First-principles data

Within HSE06, Hf3GeO8 (space group Cmmm) (remark: doubtful) is found to have a hole eff. mass (directional harmonic avg.) of 0.885 m₀.